DFT results

r²SCAN gives AlTeI [Pnma] a G of 9 GPa and an E of 21 GPa.
r²SCAN predicts that Hf2CuN3 [R-3m] has a G of 60 GPa and an E of 164 GPa.
r²SCAN+U gives MnFeVSb2P6O24 [R3] a G of 45 GPa and an E of 112 GPa.
r²SCAN predicts that Zr2UC3 [Immm] has a G of 134 GPa and an E of 336 GPa.
r²SCAN gives CsCl-type MgTb a G of 21 GPa and an E of 53 GPa.
r²SCAN+rVV10 gives Ca3Sn2Se5 [I4/mmm] a G of 32 GPa and an E of 81 GPa.
r²SCAN predicts that Co2V [P42/mnm] has a G of 93 GPa and an E of 242 GPa.
r²SCAN gives Cu27Pb2Sn24Sb4 [R-3m] a G of 35 GPa and an E of 91 GPa.
r²SCAN gives Fe5Mn2O2N6 [R3m] a G of 51 GPa and an E of 132 GPa.
r²SCAN predicts that Ho4PtAl [F-43m] has a G of 31 GPa and an E of 82 GPa.
r²SCAN+rVV10 gives SbAs3Te6 [P21/m] a G of 9 GPa and an E of 23 GPa.
r²SCAN+rVV10 predicts that BeMgCu4Si2Te8 [P-4] has a G of 26 GPa and an E of 69 GPa.
r²SCAN gives Sc2MnSe2S2 [Cm] a G of 34 GPa and an E of 86 GPa.
r²SCAN predicts that Ti6C5Sb [P63/mmc] has a G of 142 GPa and an E of 347 GPa.
r²SCAN predicts that Hg4Ti2Hf [I4mm] has a G of 38 GPa and an E of 102 GPa.
r²SCAN gives Ni9Si [P-1] a G of 96 GPa and an E of 251 GPa.